Crystal	Case	Method	Remark	Result
thermal ALD of RuSi on Ru/Si-terminated CsCl-type RuSi(110) from Ru(C6H6)(chd), then SiH4	doses: 10 Pa for 2 s then 100 Pa for 10 s, with 5 s purges, chd: 1,3-cyclohexadiene	a mean-field microkinetic model on optB88-vdW//rev-vdW-DF2 (worse than guessing on published processes)	this model missed its lab check; growth from the precursor alone may be false; the model has no sink for the precursor's carbon, so any that stays limits growth; no growth of RuSi, with solid SiC favoured; that may be false, as this functional puts deposition too far uphill; not yet steady	net Ru growth per cycle (300 °C) 0.0062 atoms/nm²; net Si growth per cycle (300 °C) 0.0092 atoms/nm²; net Ru growth per cycle (400 °C) 0.00 atoms/nm²; net Si growth per cycle (400 °C) 0.00 atoms/nm²
dissociation of an isolated FeI(CO)$_3$ molecule into Fe(CO)$_3$ and I⁻ upon capture of a free electron	-	B2GP-PLYP-D3(BJ)//ωB97X-D3(BJ)	not checked against measurements; a ground state's spin is unsure; spin-contaminated	thermochemical threshold energy at 0 K -0.30 eV
gas-phase reaction MoOF4 + Si(OOH)(OSiH3)3 → MoO(OOSi(OSiH3)3)F3 + HF	second reactant: a molecular model of a hydroperoxide; surface modeled: silica	transition-state theory with Eckart tunneling on r2SCAN-D4//ωB97X-D3(BJ)	not checked against measurements; another of the model's groups binds in the highest saddle, which may lie too low	log10 of the rate constant in cm³ molecule⁻¹ s⁻¹ (100 °C, high-pressure limit) -18.9; log10 of the rate constant in cm³ molecule⁻¹ s⁻¹ (200 °C, high-pressure limit) -18.5; log10 of the rate constant in cm³ molecule⁻¹ s⁻¹ (300 °C, high-pressure limit) -18.2; log10 of the rate constant in cm³ molecule⁻¹ s⁻¹ (400 °C, high-pressure limit) -17.9
Si(110), with one F on each top Si atom	etch step (*Si)(*SiF)2SiF + H2O(g) + H2O(g) → (*Si)(*SiF)2Si(OH) + HF(g) + H2O(g) (H2O replacing F, with a second H2O as the proton's relay), 1.25 nm² cell	r2SCAN+rVV10	-	change in the cell's outward dipole (at the transition state, from the surface before the step) 0.69 e Å; Hirshfeld charge of the reacting Si atom (at the transition state) 0.17 e; Hirshfeld charge of the reacting F atom (at the transition state) -0.17 e; change in the cell's outward dipole (after the step, with any gaseous product gone, from the surface before the step) 0.09 e Å
gas-phase protolytic ligand exchange between TiI4 and (CH3)3CNH2 forming Ti((CH3)3CNH)I3 and HI	-	ωB97M-V//ωB97X-D3(BJ)	this method missed its lab check on activation energies	activation enthalpy at 298 K (from separated reactants, singlet path) 44.8 kJ/mol
α-quartz silica	Al at the Si position neighboring Cu at an interstitial site, charge -1, spin 1/2, about C2 symmetry, nucleus: Cu with 2 O at 2.07 Å and 1 Si at 2.30 Å, part of the defect and with the most spin	DD-PBE0 on HSE06 geometries	this charge is never the stable one	net spin on the atom (in its Voronoi cell) 0.321 electrons
bare Ru(0001) slab	reaction Hf(NMe2)4 → C8H23HfN4* + H* (by C-H scission; Hf(NMe2)4 = tetrakis(dimethylamido)hafnium) at a full inhibitor layer of benzenethiol (bound by PhSH → C6H5* + S* + ½ H2; 1.9 per nm²), less one molecule per cell,, 1.57 nm² cell	optB88-vdW//r2SCAN+rVV10	not checked against measurements	transition-state energy (relative to the separated reactants) -0.90 eV; activation barrier (from the adsorbed state) 0.61 eV; shift of the transition-state energy by the inhibitor (inhibited less uninhibited surface, each at its best site) 1.83 eV; reaction energy (from the separated reactants to the adsorbed products) -1.73 eV
amorphous SiO$_2$ network averaging 1/6 OH group per Si atom (model stoichiometry Si$_{36}$O$_{75}$H$_6$)	one Ar atom, at one cell's bottleneck, centred 0.73 Å from the nearest atom of the undisturbed glass, closest contact Ar to H 2.52 Å	r2SCAN+rVV10	not checked against measurements; the glass is a bond-switching model	barrier to permeation (highest point of the easiest path through the glass, relative to the free gas) 0.91 eV; barrier to diffusion (highest point of the easiest path through the glass, relative to the lowest site) 1.15 eV; zero-point correction to the barrier to permeation 0.02 eV
an isolated pair of neutral Ga and Y atoms	lowest electronic state found, relative to the separate atoms	scalar-relativistic CCSD(T)	not checked against measurements	interaction energy (0.9 Å apart) 216.0 eV; interaction energy (1 Å apart) 140.0 eV; interaction energy (1.1 Å apart) 92.46 eV; interaction energy (1.2 Å apart) 61.58 eV; interaction energy (1.3 Å apart) 41.23 eV; interaction energy (1.4 Å apart) 27.75 eV
α-alumina	vacancy on the O sublattice neighboring a vacancy on the O sublattice, charge +1, spin 1/2, about Ci symmetry, nucleus: Al with 4 O at 1.85 to 1.97 Å, 3.27 Å from the atom with the most spin, mean of 2 alike	DD-PBE0 on HSE06 geometries	the isotropic part lacks core polarization	isotropic ²⁷Al hyperfine coupling a -104 MHz; axial ²⁷Al hyperfine coupling b (A∥ = a + 2b) 10.9 MHz
single Ru adatom on the Cu(111) surface alloy with 25 at.% Mg in the outermost layer	-	transition-state theory on PBEsol with r2SCAN+rVV10's prefactor	not checked against measurements; functionals disagree on its spin; the added element's arrangement is assumed; the prefactor is assumed, and may be tenfold off	rate per path of exchange with a surface atom (25 °C) 0.0030 s⁻¹; rate per path of exchange with a surface atom (100 °C) 3.1 s⁻¹; rate per path of exchange with a surface atom (250 °C) 8700 s⁻¹; rate per path of exchange with a surface atom (400 °C) 710000 s⁻¹
SiH$_4$ on clean Co(0001)	coverage 1.19 per nm², reacted: split into SiH3 (on Co) and H (on Co), 1 Si-H bond opened	vdW-DF2	-	shortest bond from adsorbate Si to surface Co 2.29 Å